compound, space group, system, functional, result
A15 AuTa3, -, "tin-on-gold substitution, 1 in 16", hybrid DFT (HSE06), density of states within about 0.4 eV of the Fermi level 0.836 states/eV per atom
scheelite calcium tungstate, -, "barium-on-calcium substitution, 12.5% Ba", hybrid DFT (HSE06), calculated widest gap near the Fermi level 5.881 eV; calculated gap between filled and empty levels 5.881 eV
tetragonal FeUAs2(100) surface, "P4/nmm, #129", 3.9 Å film, DFT (LDA), net magnetic moment 0.00 μB/atom
monoclinic Cd2CaCs2S4(010) surface, "C2/m, #12", 4.2 Å film, PET-OMAD-S (machine-learned potential), surface energy 0.46 J/m2
monoclinic RhPdLa2, "Pm, #6", -, hybrid DFT (HSE06), calculated band gap 0.00 eV
tetragonal CuNiPd(110) surface, "I4mm, #107", 5.6 Å film, DFT-PBEsol, work function 5.00 eV
monoclinic Ga2PtY2, "C2/m, #12", -, vdW-DF3-opt2, density of states within about 0.2 eV of the Fermi level 0.660 states/eV per atom
trigonal Zr2HfSe6, "P-31m, #162", -, rev-vdW-DF2, calculated widest gap near the Fermi level 0.222 eV; calculated gap between filled and empty levels 0.222 eV
monoclinic NiCo8Zr3, "Cm, #8", "neutral zirconium vacancy defect (next to 12 Co and 4 Zr), 36-atom cell, from the pure elements", DFT (r2SCAN), formation energy 2.10 eV
orthorhombic Mo2W2NbTa2, "Amm2, #38", -, DFT (r2SCAN), mean distance from Nb to its 8 nearest neighbours 2.802 Å
B2 YZn, Pm-3m, "Ga substituting for Zn, 1 in 16", DFT-PBEsol, density of states within about 0.4 eV of the Fermi level 0.894 states/eV per atom
monoclinic MnTi2Se3S3, "Cm, #8", -, hybrid DFT (HSE06), calculated band gap 0.00 eV